Simulation summary

When ordered PbZr0.5Ti0.5O3 (space group P4/mmm) is calculated with r²SCAN+rVV10, the energy of formation is -2.64 eV/atom.
When AgSiF6 (space group P-1) is calculated with PET-MAD-S 1.6 (machine-learned potential), the energy of formation is -2.57 eV/atom.
We ran DFT-PBE on ordered NaCl0.5Br0.5 (space group R-3m) and found that its energy of formation is -1.77 eV/atom.
We ran DFT-r2SCAN on CaTiO2S (space group P4/mmm) (remark: doubtful: it includes the strain energy of another functional's geometry) and found that its energy of formation is -2.72 eV/atom.
When YScAlN3 (space group I4mm) is calculated with DFT-PBE, the energy of formation is -1.39 eV/atom.
When V2MnNi (space group P4/mmm) is calculated with vdW-DF-cx, the energy of formation is -0.16 eV/atom.
When rock-salt ZrAs is calculated with DFT (LDA), the energy of formation is -1.19 eV/atom.
We ran DFT-r2SCAN on beta-InSe (remark: doubtful: it includes the strain energy of another functional's geometry) and found that its energy of formation is -0.67 eV/atom. As measured, InSe (phase not stated) has a formation enthalpy of -120 kJ/mol.
When ordered In0.5Al0.25Ga0.25P (space group P3m1) is calculated with DFT-PBEsol, the energy of formation is -0.31 eV/atom.
We ran AM05 on LaScO3 (space group P-3m1) (remark: doubtful: it includes the strain energy of another functional's geometry) and found that its energy of formation is -3.47 eV/atom.
We ran MACE-MPA-0+D3(BJ) (machine-learned potential) on LaNbO4 (space group P-4m2) and found that its energy of formation is -2.99 eV/atom.
We ran DFT-r2SCAN on PNbO4 (space group Cmmm) and found that its energy of formation is -2.17 eV/atom.